First-principles data

a-InGaZnO4 cooled at a rate of 270 × 10¹² K/s, In atom (with a share of the trapped electrons; neighbours O at 2.17, 2.24, 2.26, 2.26 and 2.49 Å; nearest metal In at 2.95 Å; 4.81 Å from the defect) at an O vacancy holding one H (charge -1; as H on metal; the missing O was bonded to 2 In and 1 Ga; nearest metals Ga at 1.6 Å, In at 2.1 Å, In at 2.7 Å, Ga at 3.5 Å and Ga at 3.6 Å) by LAK on r2SCAN geometries (remark: such values missed their lab check, which had only other elements; a learned potential made the glass; it may ionize in a larger cell; metals trap two of the electrons, and in HSE06 such forms are almost never as stable as charge +1) => quadrupole coupling constant C_Q of ¹¹⁵In 97 MHz, EFG asymmetry parameter η 0.48